First-principles data

AuTeCl (P2_1/c) was studied in r2SCAN+rVV10, where its EFG tensor eigenvalue V_zz for Au equals 18.9 ×10²¹ V/m², its η of the EFG at Au equals 0.15, its magnitude of C_Q(Au) equals 250 MHz and its highest zero-field quadrupole resonance frequency of the Au nuclei equals 126 MHz.
Within r²SCAN, BaSrAuGe3 (Fmmm) is found to have an EFG tensor eigenvalue V_zz for Au of 30.3 ×10²¹ V/m², a η of the EFG at Au of 0.05, a magnitude of C_Q(Au) of 401 MHz and a highest zero-field quadrupole resonance frequency of the Au nuclei of 200 MHz.
Within r2SCAN with spin–orbit coupling, Ni2Rh2Zn (C2/m) is found to have a magnetocrystalline anisotropy K of 0.41 MJ/m³, a magneto-crystalline anisotropy energy E_MCA of 0.040 meV per magnetic atom, an anisotropy field of 2.2 T, a magnetic hardness parameter of 1.56 and an upper limit of the energy product of 42 kJ/m³.
ZrAuZnSn (Pmmm) was studied in r²SCAN, where its magnitude of C_Q(Au) equals 237 MHz and its highest zero-field quadrupole resonance frequency of the Au nuclei equals 120 MHz.
Within r2SCAN with HSE06 band edges, ErPt3 on ZnO(000-1) (remark: this method failed its lab check; 4f levels left out) is found to have an n-type barrier height of -0.11 eV.
The Al self-interstitial (Al_i) in K2LiAlH6 (R-3m) was studied in DD-RSH-CAM, where its (3+/+) defect level above the top of the valence band equals 3.20 eV and its (3+/+) defect level below the bottom of the conduction band equals 1.96 eV.
Within r²SCAN, Y12Co6In (Im-3) is found to have an energy span of the magnon dispersion of 371 meV.
Y-site Mn in Y<sub>2</sub>Se<sub>3</sub> (Fddd) (at (0.12, 0.12, 0.04), Wyckoff 16g, synthesis conditions most conducive to this defect) was studied in r2SCAN+rVV10 with HSE06 band edges, where its ΔH_f (E_F = E_VBM + E_g/2) equals 0.72 eV.
Within r²SCAN, CoMn3N4 (I-42m) is found to have a Curie-Weiss temperature θ_CW of -984 K.
hexagonal close-packed thulium was studied in r2SCAN+D3 (remark: 4f moments left out), where its spin magnetic moment of Tm equals 0.33 Bohr magnetons. Measurements on it find an ordered moment of 7 μB (hexagonal, for Tm, neutron diffraction).
Au-197 Mossbauer data on La3Au2In (P4/mmm) was studied in r²SCAN, where its Au quadrupole splitting equals 0.19 mm/s, its EFG tensor eigenvalue V_zz for Au equals 1.83 ×10²¹ V/m² and its η of the EFG at Au equals 0.00.
Au-197 Mossbauer data on Y2AuSn (P2_1/m) was studied in r²SCAN, where its Au quadrupole splitting equals 1.67 mm/s, its EFG tensor eigenvalue V_zz for Au equals 14.5 ×10²¹ V/m² and its η of the EFG at Au equals 0.72.
MgVGe (P4/nmm) was studied in r2SCAN with spin–orbit coupling, where its magnetocrystalline anisotropy K equals 0.0074 MJ/m³ and its magneto-crystalline anisotropy energy E_MCA equals 0.0023 meV per magnetic atom.
Within r2SCAN with spin–orbit coupling, V2GeN (P63/mmc) is found to have a magnetocrystalline anisotropy K of -0.016 MJ/m³ and a magneto-crystalline anisotropy energy E_MCA of -0.0024 meV per magnetic atom.
WO2F (C2/c) was studied in r2SCAN+U and HSE06, where its band center of the strongest IR absorption equals 649 cm^-1, its highest infrared intensity among the vibrational modes equals 2308 km/mol, its sum of IR intensities equals 7275 km/mol and its maximum polar-mode LO frequency ω_LO equals 821 cm^-1.
Within HSE, Cu7O4(TeO4)2(SO4)2 (P-1) is found to have a calculated band-gap energy of 0.43 eV.
NpGeI6 (C2/m) was studied in r2SCAN+rVV10, where its E above hull equals 81 meV atom⁻¹.
The Y self-interstitial (Y_i) in yttrium aluminium monoclinic (Y4Al2O9) was studied in r2SCAN with HSE06 band edges, where its (−/3−) defect level above the top of the valence band equals 6.12 eV and its (−/3−) defect level below the bottom of the conduction band equals 0.01 eV.
Within r²SCAN, BiNiO3 (bismuth nickel oxide) (R3) is found to have a Curie-Weiss temperature θ_CW of 91 K. Experimentally, BiNiO3 (perovskite, P-1) has a Curie-Weiss temperature of -262 K.
BiAuSnTe3 (P2_1/m) was studied in r2SCAN+rVV10, where its EFG tensor eigenvalue V_zz for Au equals -9.29 ×10²¹ V/m² and its η of the EFG at Au equals 0.69.
Within r²SCAN, Au-197 Mossbauer data on SrAu2ZnSi (I-4m2) is found to have an Au quadrupole splitting of 2.12 mm/s, an EFG tensor eigenvalue V_zz for Au of 18.2 ×10²¹ V/m² and a η of the EFG at Au of 0.78.
Within r2SCAN with HSE06 band edges, the S self-interstitial (S_i) in Y2OS2 (P2_1/c) (remark: further charges may be stable) is found to have a FWHM at 300 K of the luminescence from hole capture by a centre of charge -2 of 0.54 eV.
NiTi3Sb2(PO4)6 (R3) was studied in r2SCAN+U shifted to the HSE06 gap, where its coefficient of direct absorption for 589 nm light equals 5.0 per μm.
1L-Bi2Te2S/1L-Cu2WS4 was studied in r2SCAN+rVV10 with HSE06 band edges, where its conduction band offset E_c(top layer) − E_c(bottom layer) equals -1.177 eV.
The Sc self-interstitial (Sc_i) in Lu3ScO6 (R-3) (optimal growth conditions for forming the defect) was studied in r2SCAN with HSE06 band edges, where its ΔH_f (E_F = E_VBM + E_g/2) equals -0.74 eV.
Within r2SCAN with HSE06 band edges, F vacancy in Mg2NF (I41/amd) (in the growth that favours it most) is found to have a ΔH_f (E_F = E_VBM + E_g/2) of 0.16 eV.
Within r2SCAN with HSE06 band edges, O-site C (C_O) in B8 baria (optimal growth conditions for forming the defect) is found to have a formation energy in the +3 charge state with the Fermi level at the valence band maximum of -2.76 eV.
MgCoNiAl (F-43m) was studied in r2SCAN with spin–orbit coupling, where its Co orbital moment for magnetization along the a axis equals 0.049 Bohr magnetons.
Within r2SCAN with spin–orbit coupling, orthorhombic perovskite potassium trifluoromanganate (Pnma) is found to have a Mn orbital moment for magnetization along the b axis of 0.002 Bohr magnetons and a Mn orbital moment for magnetization along the c axis of 0.002 Bohr magnetons.
I-42d CuAlSe2(110) on F-43m SiGe(110) was studied in r2SCAN+rVV10, where its dipole at the interface equals -0.23 eV.
Within r²SCAN, the 189Os Mössbauer spectrum of RbOsTeO6 (P312) is found to have an Os quadrupole interaction eQV_zz of 6.21 mm/s, an EFG tensor eigenvalue V_zz for Os of 8.73 ×10²¹ V/m² and a η of the EFG at Os of 0.13.
Ba8Pt2Au3 (C2/m) was studied in r²SCAN, where its EFG tensor eigenvalue V_zz for Pt equals -4.52 ×10²¹ V/m² and its η of the EFG at Pt equals 0.73.